SrRh2Ga2 intermetallic in Fddd, No. 70; r2SCAN; formation energy -0.77 eV per atom
MnSbTe in P21/c, No. 14; PET-OMat-S (machine-learned potential); formation energy -0.12 eV per atom
Pt8Ba4AsP3 in C222, No. 21; PET-MAD-S 1.6 (machine-learned potential); formation energy -1.07 eV per atom
barium manganese carbide (BaMn2C2) in I4/mmm, No. 139; optPBE-vdW (remark: doubtful: it includes the strain energy of another functional's geometry); formation energy -0.16 eV per atom
Au6Ca3Si2Ge4 in Fmm2, No. 42; r2SCAN (remark: doubtful: it includes the strain energy of another functional's geometry); formation energy -0.48 eV per atom
hafnium tungsten titanium oxide (HfW2TiO8) in Imm2, No. 44; BEEF-vdW (remark: doubtful: it includes the strain energy of another functional's geometry); formation energy -2.48 eV per atom
hafnium iron silicide (Hf4FeSi) in P4/mcc, No. 124; LDA (remark: doubtful: it includes the strain energy of another functional's geometry); formation energy -0.45 eV per atom
molybdenum rhenium sulfide (MoReS4) in C2/m, No. 12; MACE-MPA-0 (machine-learned potential) (remark: doubtful: it includes the strain energy of another functional's geometry); formation energy -0.62 eV per atom